Calculated properties

## trigonal InMnVF$_6$ (P312), under uniaxial strain of -3.6% in the [11$\bar{2}$0] direction
GGA-PBEsol results
magnetic moment: 0.78 Bohr magnetons per atom

## VNbSe2Te2 (P-6m2)
rev-vdW-DF2 results
magnetic moment: 0.15 Bohr magnetons per atom

## cubic Mo$_3$Fe (Pm$\bar{3}$n)
AM05 results
magnetic moment: 0.51 Bohr magnetons per atom

## Li2MnTeO6 (R3), spins parallel
PBEsol+U results
magnetic moment: 0.30 Bohr magnetons per atom